Boltzmann equation in r2SCAN+rVV10 run on zirconium tin oxide ZrSnO4 (#13), temperature: 300 finished: r²SCAN+rVV10 κl,avg at T = 300 K = 12.0 W/m·K, lattice thermal conductivity along the least conductive direction at 300 K (BTE, r2SCAN) = 9.63 W/m·K, κph anisotropy ratio (max/min, 300 K, r2SCAN-BTE) = 1.41, average phonon linewidth-to-frequency ratio at 300 K from the Boltzmann transport equation with r2SCAN = 1.35 %, r2SCAN BTE coherent share of κ_lat at 300 K = 3.18 %
r2SCAN meta-GGA run on indium molybdenum oxide InMoO3 (#2), temperature: 300 finished: four-phonon scattering fraction for heat-carrying modes at 300 K from the Boltzmann transport equation with r2SCAN = 9.5 %, thermal-conductivity-weighted median phonon mean free path at 300 K from r2SCAN BTE calculations = 28.0 nm
r2SCAN+rVV10 run on intermetallic Sc3Mg8 (#166) finished: density = 2.21 g/cc, energy relative to competing phases = 12 meV/atom, cohesive energy Ec = 2.49 eV per atom, density of states at the Fermi level = 0.56 per eV per atom
HSE06 hybrid DFT run on ZrCaGe2O7 (#5) finished: computed band gap Eg = 6.00 eV
r2SCAN+rVV10 run on BiSc3Te2 (R-3m), (01-15) surface finished: surface energy per unit area = 0.84 J m-2
r2SCAN meta-GGA run on gadolinium gold oxide Gd3AuO6 (#2) finished: net magnetic moment μ = 0.00 μB/atom
r2SCAN meta-GGA run on Zr2Se3 (R-3) finished: principal plasma energy ratio ħω_p,mid/ħω_p,max = 1, solar absorptance of a flat surface = 61 %, visible light transmittance of a film 10 nm thick = 61 %, plasmonic figure of merit −ε′/ε″ at 633 nm = 0.00, reflectivity R(λ = 633 nm) = 27 %, 633 nm reflectivity contrast between light polarizations = 7 points
r2SCAN+rVV10 run on strontium phosphide Sr3P4 (#43) finished: modulus of rigidity = 30 GPa, modulus of elasticity in tension = 75 GPa